DFT results

The (010) face of CuAu<sub>3</sub>Mg<sub>2</sub> [Cmmm] (20.2 Å slab) was studied in MS-B86bl, where its calculated bandgap equals 0.0 eV.